Computed values

Hg2PbP2 [#115]
functional: LAK
computed energy gap: 0.00 eV

InBAl2As4 [#6]
functional: PBE0@PBE
computed energy gap: 1.84 eV

W4SeS7 [Cm], -1% biaxial strain in the (100) plane
functional: PBE+D3(BJ)
computed energy gap: 0.89 eV

SnSi5C6 [#6], biaxially strained by -0.75% in the (001) plane
functional: GGA-PBEsol
computed energy gap: 0.75 eV